Simulation summary

Hf2TaGe6 (space group #21), (001) face, slab thickness = 6.9 Å by GGA-PBEsol → E_vac − E_F 4.03 eV
Y6As5Bi (space group C2/m) by HSE (remark: doubtful: it includes the strain energy of another functional's geometry) → formation energy from the elements -1.68 eV atom⁻¹
Nb5Mo3 (space group #123), neutral C_i center, calculated in a cell of 32 atoms by GGA-PBEsol → D(E) averaged from about 0.4 eV below to about 0.4 eV above E_F 0.783 states/eV per atom
AgTlO2 (space group R-3m) by HSE → bulk modulus 107 GPa
Ti2Al5 (space group #12), (100) face, slab thickness = 17.0 Å by HSE → theoretical bandgap 0.00 eV
Ti2Zn5Si (space group Pbam) by r²SCAN → atomic volume 14.3 Å³/atom
Ni2AgAl3 (space group #156) by GGA-PBEsol (remark: without LO-TO splitting) → highest optical phonon frequency at Γ 374 cm^-1
CrAsSe (space group #198), (001) face, slab thickness = 12.1 Å by GGA-PBEsol → highest spin moment of any atom 2.904 μ_B
BaRu2Ge2 (space group #70), (010) face, slab thickness = 7.9 Å by HSE → E_vac − E_F 3.81 eV
Sc3Zn4Al2 (space group #12), (001) face, slab thickness = 14.5 Å by N12 → E_vac − E_F 3.49 eV
BaScAuSe3 (space group #11), (010) face, slab thickness = 4.1 Å by HSE → average nearest-neighbor distance ⟨d_NN⟩ 2.651 Å, film thickness measured between the outermost atomic centers 3.216 Å, minimum interatomic distance 2.494 Å
Ti3AlO (space group #63) by SevenNet-0 (machine-learned potential) → atomic volume 14.0 Å³/atom
TaRuGe (space group #187), (11-20) face, slab thickness = 6.4 Å by r2SCAN+rVV10 → D(E) averaged from about 0.2 eV below to about 0.2 eV above E_F 0.837 states/eV per atom
L12-ordered CoPt3, Ta_Pt center, on 1 of 24 sublattice sites by HSEsol → D(E) averaged from about 0.4 eV below to about 0.4 eV above E_F 0.460 states/eV per atom, spin polarisation in the vicinity of the Fermi level -2.81 %, highest spin moment of any atom 2.491 μ_B
Sc3VRu4 (space group #123), Hf_Sc center (14-fold site), on 1 of 12 sublattice sites by r²SCAN → D(E) averaged from about 0.4 eV below to about 0.4 eV above E_F 0.505 states/eV per atom
Pb2HgS2I2 (space group #12), (010) face, slab thickness = 4.4 Å by HSE → theoretical bandgap 3.13 eV